Simulation summary

Formula & Symmetry & System & Theory & Remark & Isotropic component of the ¹⁷⁷Hf hyperfine tensor [MHz] & ¹⁷⁷Hf dipolar HFC A$_{dip}$ (A∥ = A$_{iso}$ + 2A_dip) [MHz] \\
\hline
HfO2 & Pca21 & La on Hf's site, charge +1, spin 1, about C1 symmetry, nucleus: Hf with 7 O at 2.02 to 2.23 Å, 2.19 Å from the atom with the most spin & DFT-HSE06 & a lower, rearranged state exists; the defect's images may have set the spin's place; the electron may be partly the host's own; the isotropic part lacks core polarization & -11.6 & -0.39 \\